formula & symmetry & system & functional & remark & electron affinity χ [eV] & expt. \\
\hline
(101) Na$_6$(PO$_4$)$_2$·H$_2$O surface & C2/c, No. 15 & outermost layer NaO, subsurface Na, from the bulk band edges & r²SCAN & - & 0.48 & - \\
(001) Gd$_{11}$Y$_5$O$_{24}$ surface & C2, No. 5 & outermost layer GdO$_2$, subsurface O, 2 Y, O, GdO$_2$, GdO$_3$ and 2 Gd, from the bulk band edges & r²SCAN & - & 0.97 & - \\
(001) SnS$_2$O$_6$F$_2$ surface & P2$_1$/c, No. 14 & outermost layer O, subsurface O, S, F, O, F and Sn, from the bulk band edges & r²SCAN+rVV10 & - & 4.19 & - \\
Ca6MoO8 & I4/mmm & (110) surface, ending in Ca2MoO4 over O, from the bulk band edges & r²SCAN+U & - & 1.73 & - \\
(001) ScCrO$_3$ surface & Pnma, No. 62 & outermost layer O, subsurface 2 O and Sc, from the bulk band edges & r²SCAN+U & - & 2.33 & - \\
(0001) 6H-perovskite Ba$_3$ZnRu$_2$O$_9$ surface & - & outermost layer a half-occupied layer of Zn, subsurface 3 O, from the bulk band edges & HSE06 & - & 2.84 & - \\
(100) LiCa$_2$InGe$_2$ surface & Pnma, No. 62 & outermost layer Li (out of LiCa), subsurface Ca (out of LiCa) and CaIn, from the bulk band edges & r²SCAN & - & 2.16 & - \\
(010) BaSnO$_2$ surface & P2$_1$/c, No. 14 & outermost layer BaSnO, subsurface O, from the bulk band edges & HSE06 & - & 1.59 & - \\
orthorhombic MgGaVO4 & Imma & (101) facet, outermost layer half a layer of O, subsurface MgV2, from the bulk band edges & r²SCAN+U & - & 4.35 & - \\
CuCrZrS4 & Imma & (110) surface, ending in half a plane of Cu over S, from the bulk band edges & r²SCAN & - & 5.08 & - \\
(001) CH$_3$NH$_3$AsO$_2$·H$_2$O surface & P2$_1$, No. 4 & outermost layer H (out of 3 H), subsurface O, from the bulk band edges & HSE06 & - & 0.78 & - \\
Ca3AlP3 & Pnma & (101) surface, ending in Ca (out of CaP) over P (out of CaP) and Ca, from the bulk band edges & HSE06 & - & 1.75 & - \\
(010) Cu$_3$Ga$_2$(SeO$_3$)$_6$ surface & P2$_1$/c, No. 14 & outermost layer Cu (out of CuGa$_2$), subsurface 3 O (out of 4 O), SeO, Cu, SeO (out of Se$_2$O), 2 O, a half-occupied layer of O and Se$_2$O, from the bulk band edges & r²SCAN & - & 5.28 & - \\
GaAlN2 & P3m1 & (10-10) surface, ending in AlN over GaN, from the bulk band edges & HSE06 & - & 2.31 & - \\
HfTi2Pd4Sb4 & I-42m & (110) surface, ending in HfPd2Sb2 over Pd, from the bulk band edges & r²SCAN & - & 3.95 & - \\
(10$\bar{1}$) double perovskite Sr$_2$CaIrO$_6$ surface & - & outermost layer O, subsurface O, from the bulk band edges & HSE06 & - & 4.46 & - \\
cubic HfO2 & Fm-3m & (331) surface, ending in O over Hf, from the bulk band edges & r²SCAN & - & 1.82 & HfO2 (phase not stated): electron affinity 2.7 eV \\
(110) NbO$_2$ surface & I4$_1$/a, No. 88 & outermost layer O, subsurface O and Nb, from the bulk band edges & HSE06 & - & 3.69 & - \\
(001) α-CaZn$_2$(PO$_4$)$_2$ surface & - & outermost layer O, subsurface Zn, from the bulk band edges & HSE06 & - & 3.14 & - \\
(100) Mg$_2$Zn$_3$SeS$_4$ surface & I$\bar{4}$m2, No. 119 & outermost layer Mg$_2$Zn$_3$SeS$_4$, subsurface Mg$_2$Zn$_3$SeS$_4$, from the bulk band edges & r²SCAN & - & 3.49 & - \\
SmH3 & P-3c1 & (10-10) surface, ending in H over SmH2, from the bulk band edges & HSE06 & 4f levels left out & 2.43 & - \\
BiTe2Br4 & P-1 & (-111) surface, ending in Br over Br and Br, from the bulk band edges & HSE06 & - & 5.61 & - \\
(14$\bar{5}$0) Y$_3$InO$_6$ surface & R$\bar{3}$, No. 148 & outermost layer O, subsurface YO, from the bulk band edges & r²SCAN & - & 1.00 & - \\
(001) FeAl$_2$ surface & Fddd, No. 70 & outermost layer FeAl$_2$, subsurface FeAl$_2$, from the bulk band edges & r²SCAN & - & 4.14 & - \\
NiV2Te2O10 & P-1 & (010) surface, ending in Te over O, from the bulk band edges & r²SCAN+U & - & 4.97 & - \\
(10$\bar{1}$) Na$_2$Mn(NH$_2$)$_4$ surface & P2$_1$/c, No. 14 & outermost layer H, subsurface H and Mn, from the bulk band edges & HSE06 & - & 1.06 & - \\
CsPO2S & P-1 & (010) surface, ending in S over Cs, from the bulk band edges & HSE06 & - & 0.58 & - \\
(010) Pb$_2$Ti$_4$O$_9$F$_2$ surface & C2/m, No. 12 & outermost layer Pb$_2$Ti$_4$O$_9$F$_2$, subsurface Pb$_2$Ti$_4$O$_9$F$_2$, from the bulk band edges & r²SCAN & - & 3.52 & - \\
Mg2TiO4 & P4122 & (100) surface, ending in 2 O over 2 Ti, from the bulk band edges & HSE06 & - & 2.84 & - \\
(100) Cs$_4$Re$_6$(CN)$_4$S$_9$ surface & P$\bar{1}$, No. 2 & outermost layer 2 N, subsurface 2 Cs, from the bulk band edges & HSE06 & - & 2.59 & - \\
(010) Ba$_{12}$FeSi$_3$S$_{20}$ surface & Pm, No. 6 & outermost layer 2 Ba, subsurface 2 S, from the bulk band edges & HSE06 & - & 2.76 & - \\
(001) Ti$_2$Pt$_2$GaSb surface & I$\bar{4}$2d, No. 122 & outermost layer a half-occupied layer of Pt, subsurface Ti$_2$GaSb, from the bulk band edges & HSE06 & - & 3.44 & - \\